First-principles data

rhombohedral Sb3Se4 [R-3m], face: (0 0 1)
functional: RPBE
remark: on (0001)
potential of zero charge (RPBE): -0.37 V
double-layer capacitance (RPBE): 12.5 μF/cm²

orthorhombic Pd6Ag5Sn [Pmmm]
functional: RPBE
remark: on (113)
potential of zero charge (RPBE): -0.16 V
double-layer capacitance (RPBE): 15.9 μF/cm²